compound & space group & case & theory & result \\
\hline
Hf$_6$Pd$_7$Al$_{16}$ & Fm$\bar{3}$m, no. 225 & - & r²SCAN & Hf 5d PDOS at E$_F$ (states/eV/Hf atom) 0.44; Pd 4d PDOS at E$_F$ (states/eV/Pd atom) 0.073; Al 3p PDOS at E$_F$ (states/eV/Al atom) 0.15 \\
CuMn$_3$I$_8$ & C2/m, no. 12 & - & r2SCAN+U+rVV10 & mean atomic volume 32.9 Å³ per atom \\
NbPd$_6$Te & P4/mmm, no. 123 & - & r²SCAN & Nb 4d orbital occupancy per atom 3.9; niobium 4d band centre (filled states only, Fermi level at zero) -3.42 eV; Pd 4d orbital occupancy per atom 9.3; palladium 4d band centre (filled states only, Fermi level at zero) -3.10 eV; Te 5s orbital occupancy per atom 1.8; tellurium 5s band centre (filled states only, Fermi level at zero) -12.19 eV \\
BaCaGeO$_4$ & P2$_1$/m, no. 11 & - & r²SCAN & Ba 5p orbital occupancy per atom 5.9; Ba 5p-band center vs. VBM (occupied states) -10.51 eV; Ge 4s orbital occupancy per atom 0.5; Ge 4s-band center vs. VBM (occupied states) -5.91 eV; Ge 4p orbital occupancy per atom 1.0; Ge 4p-band center vs. VBM (occupied states) -3.21 eV \\
PtAgZn2 & Fm-3m & - & r²SCAN & Pt 5d PDOS at E$_F$ (states/eV/Pt atom) 0.23; Ag 4d PDOS at E$_F$ (states/eV/Ag atom) 0.046; Zn 3d PDOS at E$_F$ (states/eV/Zn atom) 0.007 \\
monoclinic sodium vanadium oxyphosphate & - & - & r2SCAN+U & conduction-band effective mass 2.90 m0 \\
SrSb$_2$F$_{12}$ & P$\bar{1}$, no. 2 & - & GW (G0W0@r2SCAN) & computed E$_g$ 9.73 eV \\
Y$_3$Ag$_3$TiSe$_8$ & R$\bar{3}$m, no. 166 & - & r2SCAN+rVV10 & mean atomic volume 24.6 Å³ per atom \\
YPt$_3$Si & I4mm, no. 107 & - & r²SCAN & mean atomic volume 17.6 Å³ per atom \\
Y3Mg2RhPt2Zn & Amm2 & - & r²SCAN & Y 4d PDOS at E$_F$ (states/eV/Y atom) 0.78; Rh 4d PDOS at E$_F$ (states/eV/Rh atom) 0.33; Pt 5d PDOS at E$_F$ (states/eV/Pt atom) 0.13; Zn 3d PDOS at E$_F$ (states/eV/Zn atom) 0.006 \\
C$_9$H$_{11}$NO$_5$S & P2$_1$, no. 4 & - & r2SCAN+rVV10 & density of states effective mass for electrons 10 m0; effective density of states in the conduction band at 300 K 8.2e+20 cm^-3; spacing of the two lowest CBs 0.00 eV; effective mass of holes 19 m0; hole density-of-states effective mass 11 m0; effective density of states in the valence band at 300 K 8.6e+20 cm^-3 \\
FePd$_5$ & R32, no. 155 & - & r²SCAN & elastic constant C$_{11}$ 263 GPa; elastic constant C$_{12}$ 162 GPa; elastic constant C$_{13}$ 131 GPa; elastic constant C$_{33}$ 294 GPa; elastic constant C$_{44}$ 44.3 GPa; elastic constant C$_{14}$ -3.2 GPa \\
AuSn & Cmcm, no. 63 & - & r²SCAN & Fermi-level DOS including spin-orbit effects 0.45 per eV per atom \\
strontium trisulfide & P$\bar{4}$2$_1$m, no. 113 & - & GW (G0W0@r2SCAN) & computed E$_g$ 3.17 eV \\
HgGa$_2$O$_4$ & Fd$\bar{3}$m, no. 227 & - & r²SCAN & quadrupole asymmetry parameter for oxygen 0.00; magnitude of C$_Q$(O) 0.409 MHz; O NQR frequency ν$_{NQR}$ (highest line) 0.123 MHz \\
La2Pt4AgSb3 & P-4m2 & - & r²SCAN & volume-normalised absorption cross-section of a small spherical particle in water over 400–700 nm 16 μm²/μm³; volume-normalised absorption cross-section of a small spherical particle in water over 700–1350 nm 7.1 μm²/μm³ \\
YZrSb2 & R-3m & 121Sb Mössbauer spectrum & r2SCAN+rVV10 & Sb Mössbauer isomer shift with respect to InSb 1.57 mm/s; Mössbauer quadrupole coupling of antimony 0.42 mm/s; principal component of the electric field gradient at the antimony site -0.96 ×10²¹ V/m²; quadrupole asymmetry parameter for antimony 0.00 \\
CsSnBi & P6$_3$mc, no. 186 & - & r2SCAN+rVV10 shifted to the HSE06 gap & refractive index for 589 nm light polarised normal to the c axis 4.28; n (E ∥ c, λ = 589 nm) 3.28 \\
Hf$_6$BBi$_2$ & P$\bar{6}$2m, no. 189 & - & r²SCAN & Hf 5d PDOS at E$_F$ (states/eV/Hf atom) 0.39; B 2p PDOS at E$_F$ (states/eV/B atom) 0.040; Bi 6s PDOS at E$_F$ (states/eV/Bi atom) 0.002; Bi 6p PDOS at E$_F$ (states/eV/Bi atom) 0.075 \\
PdRb2I3Br & No. 38 & - & r2SCAN+SOC & magnitude of the valence-band spin splitting 7 meV; spin-splitting coefficient α$_{VB}$ 0.15 eV Å; spin-orbit-induced spin splitting in the conduction band 0.00 meV \\
TaNb$_2$Te$_6$ & C2/m, no. 12 & - & r2SCAN+rVV10 & elastic constant C$_{46}$ 16.5 GPa \\
CsKPH & P3m1, no. 156 & - & r2SCAN+rVV10 shifted to the HSE06 gap & refractive index for 589 nm light polarised normal to the c axis 2.39; n (E ∥ c, λ = 589 nm) 2.18 \\
Y$_2$Cr$_2$Si$_2$C & C2/m, no. 12 & - & r²SCAN & fractional change in magnetic moment per fractional change in volume 1.91; bulk modulus −V(∂P/∂V) 105 GPa \\
MgCu$_6$Ga$_6$ & Immm, no. 71 & - & r²SCAN & CIELAB lightness L* 87; a* coordinate in CIELAB color space -1; CIELAB b* 0.00; chroma C* 1 \\